DFT results

When the reaction Ni(tmeda)Cl2* + AlCl3* → Ni(tmeda)Cl* + AlCl4* on Al-terminated NiAl(100) (tmeda: tetramethylethylenediamine) is calculated with rev-vdW-DF2, the Ni-Cl distance in the transition state (breaking bond) is 3.27 Å, the Cl-Al distance in the transition state (forming bond) is 3.71 Å, the magnitude of the transition state's imaginary frequency (rigid slab) is 48 cm-1, the net Bader charge on the adsorbate in the transition state is -3.90 e and the zero-point correction to the forward barrier is -0.01 eV.